DFT results

Compound & Space group & System & Method & Mean surface energy [J/m²] & Mean tensile surface stress averaged over directions [N/m] \\
\hline
hexagonal MoSi2 & - & (10-11)-oriented surface, terminated by Si over MoSi and, on the other side, terminated by 2 Si over Si & DFT (r2SCAN) & 2.14 & 2.6 \\
yttrium cobalt silicide (Y2Co3Si5) & #15 & (110)-oriented surface, terminated by Si over 2 Co and, on the other side, terminated by Y over Si & DFT (r2SCAN) & 1.92 & 1.1 \\